First-principles data

Compound, Symmetry, System, Functional, Remark, Result
the reaction CH3CH2O* → CH3CHO* + H* on Ru(0001), -, -, harmonic transition-state theory on RPBE//rev-vdW-DF2, -, "log10 of the forward rate constant in s⁻¹ (200 °C) 5.0; log10 of the forward rate constant in s⁻¹ (300 °C) 6.4; log10 of the forward rate constant in s⁻¹ (400 °C) 7.3; log10 of the backward rate constant in s⁻¹ (300 °C, per site at unit coverages) 7.4"
the gas-phase dissociative ionization e⁻ + GaMe2(OSiH3) → GaMe(OSiH3) + CH3⁺ + 2 e⁻, -, -, ωB97M-V//ωB97X-D3(BJ), not checked against measurements, thermochemical threshold energy at 0 K 12.93 eV
AlNi, "Pm3̄m, #221", "Ni self-interstitial, near-⟨101⟩ Ni-Ni split interstitial on the Ni site", r2SCAN + dilute-defect thermodynamics, not checked against measurements, effective (Arrhenius) formation energy at 300 °C (stoichiometric crystal) 4.05 eV; effective (Arrhenius) formation energy at 300 °C (0.2 at.% excess Al) 4.73 eV; effective (Arrhenius) formation energy at 300 °C (0.2 at.% excess Ni) 3.70 eV
"Si(100)-(2×1), with one F on each dimer atom", -, "surface Si atom (bonded to 2 Si, and to C and Ga of the adsorbate; 1.2 Å below the adsorbate-free surface's top heavy atom) beside reacted GaMe3 (split into C2H6Ga (on Si) and CH3 (on Si)), coverage 0.85 per nm²", PBEsol ΔSCF on r2SCAN+rVV10 geometries, "its lab check passed, but had no case like this; other products may be lower", "core-level Si 2p3/2 binding energy (from the vacuum level of the adsorbate-free surface, calibrated to one measured line) 105.30 eV; core-level Si 2p3/2 binding-energy shift (relative to the substrate's own line) -0.34 eV"
V_O defect in amorphous Ga₂O₃, -, "realization no. 8 of the 180-atom cell, electron chemical potential at the CBM, atomic reference ½O₂", DD-PBE0, a learned potential made the glass; not checked against measurements, formation energy at the most stable site (charge +2) 5.45 eV; formation energy at the most stable site (charge 0) 3.01 eV
gas-phase dissociative electron attachment e⁻ + WO2Me → W(O)Me⁻ + O, -, -, PBE0-D3(BJ)//ωB97X-D3(BJ), not checked against measurements, thermochemical threshold energy at 0 K 6.09 eV
gas-phase ligand exchange between Al(CH₃)₂Cl and BH₃ to form AlH(CH₃)Cl and BH₂CH₃, -, -, collision-limit rate theory on PBE0-D3(BJ)//ωB97X-D3(BJ), "not checked against measurements; no saddle was found, and the real rate may be far lower; the pair may be trapped as a complex", "log10 of an upper bound on the rate constant in cm³ molecule⁻¹ s⁻¹ (100 °C, high-pressure limit) -9.2; log10 of an upper bound on the rate constant in cm³ molecule⁻¹ s⁻¹ (200 °C, high-pressure limit) -9.1; log10 of an upper bound on the rate constant in cm³ molecule⁻¹ s⁻¹ (300 °C, high-pressure limit) -9.1; log10 of an upper bound on the rate constant in cm³ molecule⁻¹ s⁻¹ (400 °C, high-pressure limit) -9.1"
"MgCp2 adsorbed on Ge(100)-(2×1), with one H on each dimer atom", -, associative (non-dissociative) adsorption at 0.78 nm⁻², r2SCAN+rVV10, not checked against measurements, adsorption energy (negative if bound) -0.51 eV
OH-terminated amorphous InGaZnO₄ (6.9 OH nm⁻²), -, "O atom (in HOZn; bonded to H and Zn, and to Zn of the surface) of the adsorbed product of the step O-ZnEt* + H2O → O-Zn(OH)* + C2H6 (earlier: ZnEt2 binds at O-H and loses Et as C2H6), surface coverage 0.86 nm⁻²", PBEsol ΔSCF on r2SCAN+rVV10 geometries, "its lab check passed, but had no case like this; one small patch, and a learned potential made the glass; the surface is metastable, as it has a lower form; the product may have lower forms", "core-level O 1s binding energy (from the vacuum level of the adsorbate-free surface, calibrated to one measured line) 536.73 eV; core-level O 1s binding-energy shift (relative to the substrate's own line) 2.09 eV"
amorphous TiO₂ surface with an OH density of 4.1 nm⁻², -, "reaction MoCl5 → MoCl4* + Cl* at a full inhibitor layer of (dimethylamino)trimethylsilane (bound by SiMe3(NMe2) + H* → SiC3H9* + C2H7N; 3.4 per nm²), 1.46 nm² of surface per supercell", r2SCAN+rVV10, not checked against measurements; one patch of a glass that a learned potential made, reaction energy (from the separated reactants to the adsorbed products) -0.72 eV
isolated Be⁰–Nb⁰ atom pair, -, "lowest-lying state found, classical elastic scattering, repulsive part of the interaction, Be initially at rest, vs. Nb lab kinetic energy", scalar-relativistic r2SCAN, not checked against measurements, nuclear stopping cross section (at 1131 eV) 407 eV Å²; nuclear stopping cross section (at 3393 eV) 658 eV Å²; nuclear stopping cross section (at 11309 eV) 965 eV Å²; nuclear stopping cross section (at 33927 eV) 1160 eV Å²
amorphous In-Ga-Zn oxide (In:Ga:Zn = 3:1:1), -, "O atom (neighbours Ga at 1.94 Å (which has 4 O), In at 2.07 Å (5 O), In at 2.24 Å (5 O), In at 2.39 Å (6 O); 2.27 Å from the defect) at an O vacancy holding one H (charge +1; as H on metal; the missing O was bonded to 2 In and 1 Ga; nearest metals Ga at 1.6 Å, In at 2.2 Å, In at 2.6 Å, In at 3.2 Å and In at 3.6 Å)", DFT (r2SCAN), such values missed their lab check; a learned potential made the glass, quadrupole coupling C_Q of ¹⁷O 2.44 MHz; field-gradient asymmetry η 0.55